monoclinic ordered In₀.₆₂₅Ga₀.₃₇₅P₀.₅As₀.₅ (Cm), +1% biaxial strain in the (010) plane
functional: SevenNet-0 (machine-learned potential)
energy relative to the unstrained structure: 1.533 meV per atom
mean in-plane stress σ∥ (positive = tensile): 0.956 GPa

monoclinic Ta₂Se₃ (P2₁/m), +0.75% biaxial strain in the (100) plane
functional: PET-OMAD-S (machine-learned potential)
energy relative to the unstrained structure: 1.109 meV per atom
mean in-plane stress σ∥ (positive = tensile): 1.193 GPa

cubic TiPdNi₄ (F4̄3m), -1.2% uniaxial strain along [001]
functional: EAM (force field)
energy relative to the unstrained structure: 0.863 meV per atom
uniaxial stress (tension positive): -1.825 GPa

rhombohedral ZnSiO₃ (R32), -1% biaxial strain in the (0001) plane
functional: SevenNet-l3i5 (machine-learned potential)
energy relative to the unstrained structure: 2.592 meV per atom
mean in-plane stress σ∥ (positive = tensile): -4.550 GPa

half-Heusler TiPtGe, +1.2% shear strain between [001] and [110]
functional: MACE-MPA-0+D3(BJ) (machine-learned potential)
energy relative to the unstrained structure: 0.519 meV per atom
shear stress τ: 0.799 GPa

monoclinic KBrCl₆ (C2/m), +4.5% shear strain between [100] and [010]
functional: PBEsol
remark: doubtful: it relaxed to a cell whose proportions differ from the given one's by over 8%
energy relative to the unstrained structure: 0.624 meV per atom
shear stress τ: 0.147 GPa

trigonal YScCu₂O₄ (P3̄m1), -2.4% biaxial strain in the (0001) plane
functional: PBEsol
energy relative to the unstrained structure: 10.98 meV per atom
mean in-plane stress σ∥ (positive = tensile): -5.230 GPa

CsPbI3 (Cmcm), +1.6% biaxial strain in the (001) plane, other dimensions held
functional: PET-OMAD-S (machine-learned potential)
energy relative to the unstrained structure: 1.734 meV per atom
mean in-plane stress σ∥ (positive = tensile): 0.377 GPa

rhombohedral NiCo₃Ge₃Si (R3), -0.8% biaxial strain in the (10-10) plane
functional: PET-MAD-S 1.6 (machine-learned potential)
energy relative to the unstrained structure: 1.231 meV per atom
mean in-plane stress σ∥ (positive = tensile): -2.255 GPa

monoclinic Ba₂UP₂O₁₀ (C2/m), +2.25% biaxial strain in the (100) plane, other dimensions held
functional: r2SCAN
energy relative to the unstrained structure: 5.156 meV per atom
mean in-plane stress σ∥ (positive = tensile): 2.205 GPa

orthorhombic HfSiO₄ (Cmmm), +2.4% biaxial strain in the (010) plane
functional: MACE-MPA-0 (machine-learned potential)
energy relative to the unstrained structure: 23.83 meV per atom
mean in-plane stress σ∥ (positive = tensile): 14.80 GPa

trigonal In₂Al₄P₅Sb (P3m1), +1.5% biaxial strain in the (10-10) plane
functional: r2SCAN
energy relative to the unstrained structure: 4.891 meV per atom
mean in-plane stress σ∥ (positive = tensile): 2.197 GPa

hexagonal SrGa₂ (P6/mmm), +4.5% uniaxial strain along [1-100]
functional: PBEsol
remark: doubtful
energy relative to the unstrained structure: 16.41 meV per atom

monoclinic Hf₂FeCo₆ (C2/m), +2% biaxial strain in the (010) plane
functional: PET-OMat-S (machine-learned potential)
energy relative to the unstrained structure: 7.737 meV per atom
mean in-plane stress σ∥ (positive = tensile): 4.723 GPa

HfPtGe (Pnma), +1% biaxial strain in the (010) plane
functional: MACE-MPA-0 (machine-learned potential)
energy relative to the unstrained structure: 2.744 meV per atom
mean in-plane stress σ∥ (positive = tensile): 2.505 GPa

hcp Ni (P63/mmc), -2% biaxial strain in the (10-10) plane
functional: MEAM (force field)
energy relative to the unstrained structure: 10.42 meV per atom
mean in-plane stress σ∥ (positive = tensile): -7.873 GPa

monoclinic C₄H₁₀Cl₂N₁₀Zn (C2/c), +1.2% biaxial strain in the (001) plane
functional: r2SCAN+D3(BJ)
energy relative to the unstrained structure: 0.250 meV per atom
mean in-plane stress σ∥ (positive = tensile): 0.281 GPa

In5P2Bi2Sb (C2), -0.75% biaxial strain in the (001) plane
functional: r2SCAN
energy relative to the unstrained structure: 0.943 meV per atom
mean in-plane stress σ∥ (positive = tensile): -0.640 GPa

M'-LuTaO₄, +1.5% biaxial strain in the (010) plane
functional: PET-MAD-S 1.6+D3(BJ) (machine-learned potential)
energy relative to the unstrained structure: 5.646 meV per atom
mean in-plane stress σ∥ (positive = tensile): 4.996 GPa

beta-PbO₂ (P4₂/mnm), +1% biaxial strain in the (110) plane
functional: SCAN+rVV10
energy relative to the unstrained structure: 2.489 meV per atom
mean in-plane stress σ∥ (positive = tensile): 3.771 GPa

tetragonal NaAgZnSnS₄ (I4̄), +3% biaxial strain in the (100) plane, other dimensions held
functional: r2SCAN
energy relative to the unstrained structure: 13.44 meV per atom
mean in-plane stress σ∥ (positive = tensile): 2.891 GPa

Ba2MgSeO6 (Fm-3m), -2.4% biaxial strain in the (001) plane
functional: LDA
energy relative to the unstrained structure: 11.22 meV per atom
mean in-plane stress σ∥ (positive = tensile): -6.306 GPa

α-PbO2-type SnO2 (Pbcn), +2.4% uniaxial strain along [001], other dimensions held
functional: SevenNet-l3i5 (machine-learned potential)
energy relative to the unstrained structure: 6.172 meV per atom
uniaxial stress (tension positive): 6.547 GPa

NbAu5 (Cmmm), +2% biaxial strain in the (001) plane
functional: PET-OMat-S (machine-learned potential)
energy relative to the unstrained structure: 3.881 meV per atom
mean in-plane stress σ∥ (positive = tensile): 1.712 GPa